Computed values

Q: What does HSEsol give for PdCo8 in I4/mmm (+1% biaxial strain in the (001) plane) (remark: doubtful: the cells may be in different spin or electronic states, so their differences needn't come from the stated change)?
A: The density of states N(E) averaged over approximately EF ± 0.2 eV is 0.438 states/eV per atom, the spin polarisation of the electronic states near the Fermi level is -52.74 %, the highest spin moment of any atom is 2.074 μ_B, the energy relative to the unstrained structure is 1.589 meV per atom and the average in-plane stress (σxx + σyy)/2 (tensile > 0) is 1.869 GPa.

Q: What does r2SCAN+D3(BJ)-ATM give for ScPt2Al in P6_3/mmc (on the lattice of ScPt2Sn)?
A: The density of states N(E) averaged over approximately EF ± 0.2 eV is 0.627 states/eV per atom.

Q: What does r2SCAN+SOC give for ordered YHf0.5Ti1.5Ir2 in C222 (+1.6% uniaxial strain along [100], other dimensions held)?
A: The density of states N(E) averaged over approximately EF ± 0.2 eV is 0.900 states/eV per atom, the energy relative to the unstrained structure is 3.267 meV per atom and the uniaxial stress (+ tensile, − compressive) is 3.304 GPa.

Q: What does r2SCAN-L give for LaPdSi in P-6m2 (-1.2% uniaxial strain along [1-100])?
A: The density of states N(E) averaged over approximately EF ± 0.2 eV is 0.751 states/eV per atom, the mean magnitude of the group velocity on the Fermi surface is 3.755 10⁵ m/s, the energy relative to the unstrained structure is 0.419 meV per atom and the uniaxial stress (+ tensile, − compressive) is -1.075 GPa.

Task: estimate the LDA result for CaPd2PAs in I4mm.
Answer: density of states N(E) averaged over approximately EF ± 0.2 eV 0.386 states/eV per atom

Task: estimate the HISS result for HfRuCuSi2 in I-4m2 (+2.25% biaxial strain in the (001) plane).
Answer: density of states N(E) averaged over approximately EF ± 0.2 eV 0.500 states/eV per atom, energy relative to the unstrained structure 11.95 meV per atom and average in-plane stress (σxx + σyy)/2 (tensile > 0) 5.646 GPa

Task: estimate the HSE06 result for Pd2Cu in I4/mmm (on the lattice of Au2Cu).
Answer: density of states N(E) averaged over approximately EF ± 0.2 eV 0.656 states/eV per atom and mean magnitude of the group velocity on the Fermi surface 4.409 10⁵ m/s

Q: What does PBEsol give for SrMgAuAg in R3m?
A: The density of states N(E) averaged over approximately EF ± 0.2 eV is 0.462 states/eV per atom, the mean magnitude of the group velocity on the Fermi surface is 7.122 10⁵ m/s, the arithmetic mean of the Voigt and Reuss shear moduli is 21.69 GPa, the Hill-averaged Young's modulus is 55.79 GPa, the stiffness matrix element C11 is 92.65 GPa and the stiffness matrix element C12 is 41.08 GPa.

Q: What does LDA give for Ti2SiC in R3m?
A: The density of states N(E) averaged over approximately EF ± 0.2 eV is 0.466 states/eV per atom and the mean magnitude of the group velocity on the Fermi surface is 4.283 10⁵ m/s.

Task: estimate the r2SCAN+rVV10 result for MoPt4 in I4/m.
Answer: density of states N(E) averaged over approximately EF ± 0.2 eV 0.863 states/eV per atom

Q: What does PBEsol give for TiVMo6 in P4/mmm?
A: The density of states N(E) averaged over approximately EF ± 0.2 eV is 0.591 states/eV per atom, the arithmetic mean of the Voigt and Reuss shear moduli is 98.21 GPa, the Hill-averaged Young's modulus is 260.4 GPa, the stiffness matrix element C11 is 374.2 GPa, the stiffness matrix element C12 is 215.3 GPa and the stiffness matrix element C13 is 158.5 GPa.

Task: estimate the PBEsol result for Cu2Ga3 in P-3m1 (+2.25% uniaxial strain along [0001], other dimensions held).
Answer: density of states N(E) averaged over approximately EF ± 0.2 eV 0.371 states/eV per atom, energy relative to the unstrained structure 3.635 meV per atom and uniaxial stress (+ tensile, − compressive) 3.119 GPa